First-principles data

Formula; Case; Theory; Remark; Core-level Zr 3d5/2 binding energy (from the vacuum level of the adsorbate-free surface, calibrated to one measured line) [eV]
hydroxylated (-111) surface of monoclinic ZrO2 with 4.5 bridging OH groups per nm²; "surface Zr atom (bonded to 6 O, and to N of the adsorbate; 1.5 Å below the adsorbate-free surface's top heavy atom) beside the adsorbed product of the step O-Zr(C5H5)(NMe2)2* + O3 → O-Zr(C5H5)(NMe2)(NMeCH2-OOOH)* (earlier: ZrCp(NMe2)3 binds at O-H and loses NMe2 as HNMe2), adsorbate coverage of 0.75 per nm²"; HSE06 ΔSCF on r2SCAN+rVV10 geometries; "its lab check passed, but had no case like this; its calibration, in a metal, may not carry over; the product may have lower forms; less sure for a transition metal in a compound"; 185.88